First-principles data

ZnZr3Ti2 (P4/mmm) was studied in r2SCAN, where its formation energy equals -0.04 eV/atom.

ScPdSi (P-62m) was studied in vdW-DF3-opt2 (remark: doubtful: it includes the strain energy of another functional's geometry), where its formation energy equals -0.99 eV/atom.

CuGaMgY (F-43m) was studied in r2SCAN, where its formation energy equals -0.39 eV/atom.

TaHfV2N4 (Pmm2) was studied in optPBE-vdW, where its formation energy equals -1.28 eV/atom.